DFT results

BeZn2S3 (Imm2), (010) surface, 5.5 Å film; HSE06 hybrid DFT; VBM depth below vacuum: 6.4 eV
orthorhombic FH$_2$K$_3$(100) surface (No. 71), 3.9 Å thick; HSE06 hybrid DFT; VBM depth below vacuum: 4.3 eV
tetragonal thallium gallium selenide TlGaSe$_2$(100) surface (No. 140), 11.9 Å thick; DFT (PBEsol); VBM depth below vacuum: 5.6 eV
orthorhombic scandium selenide Sc$_2$Se$_3$(001) surface (No. 70), 22.8 Å thick; N12; VBM depth below vacuum: 4.9 eV
monoclinic strontium calcium oxide SrCa$_4$O$_5$(010) surface (No. 12), 3.4 Å thick; HLE16; VBM depth below vacuum: 4.6 eV
PH4Br (P4/nmm), sheet, 2 layers; rev-vdW-DF2; VBM depth below vacuum: 7.1 eV
tetragonal O$_3$SZn$_4$(100) surface (No. 121), 7.2 Å thick; HSE12s; VBM depth below vacuum: 5.1 eV
orthorhombic barium gold vanadium selenide BaAu$_2$VSe$_4$(001) surface (No. 23), 8.3 Å thick; r2SCAN meta-GGA; VBM depth below vacuum: 5.3 eV
Mg2CoBr6 (P-31m), sheet, 1 layer; vdW-DF2; VBM depth below vacuum: 6.3 eV
monoclinic gadolinium sulfide GdS$_2$(001) surface (No. 14), 3.9 Å thick; DFT (PBEsol); VBM depth below vacuum: 6.1 eV
rhombohedral magnesium mercury iodide MgHgI$_2$(11-20) surface (No. 166), 10.2 Å thick; sX-LDA; VBM depth below vacuum: 5.7 eV
CaLaAgTe3 (P21/m), (110) surface, 7.7 Å film; optB86b-vdW; VBM depth below vacuum: 4.6 eV